HSE03 gives ordered ZrSe0.75S0.25 (C2, no. 5) (remark: doubtful: it includes the strain energy of another functional's geometry) a mixing enthalpy with respect to I41md ZrS and I41md ZrSe of 16.01 meV/atom.